DFT results

Within mTASK, CuAlSSe in Cc is found to have an average electron effective mass of 0.39 m0.